r2SCAN meta-GGA predicts that Mg3ZnTi2O8 [R-3m] has a hole effective mass (harmonic mean over directions) of 1.524 m0. DD-r2SCANH predicts that MgCdGe2As4 [#82] has a theoretical E_gap of 1.09 eV. rev-vdW-DF2 gives KInS [Pnma] an electronic density of states near the Fermi level (within about 0.4 eV) of 0.224 states/eV per atom. HSEsol+SOC predicts that InGaBi2S2 [Cm] (+3.38% shear strain between [001] and [010]) has a theoretical minimum direct energy gap of 0.422 eV. DFT (PBEsol) gives LiN3 [#12] a direction-averaged optical dielectric constant of 2.927 and an orientationally averaged refractive index in the long-wavelength limit of 1.711. r2SCAN meta-GGA gives Ca3SSe2 [#164] (external pressure of 0.5 GPa) a lowest zone-centre optic mode frequency (negative when imaginary) of 100.6 cm-1, a direction-averaged lattice contribution to the thermal conductivity at 300 K of 9.424 W/m-K, a lattice thermal conductivity perpendicular to the c axis at 300 K of 9.849 W/m-K, a c-axis phonon thermal conductivity κ_ph at T = 300 K of 8.574 W/m-K and an average lattice thermal conductivity of the isotopically pure crystal at 300 K of 10.01 W/m-K. HSE06 hybrid DFT predicts that Au4AgIn [C2/m] has a formation energy from the elements of -0.12 eV/atom. HSE06 hybrid DFT gives Au2AgNiIn2 [#5] ((010) in-plane biaxial strain of +3%) (remark: doubtful: it relaxed to a cell whose proportions differ from the given one's by over 8%) an average volume per atom of 17.2 Å3/atom.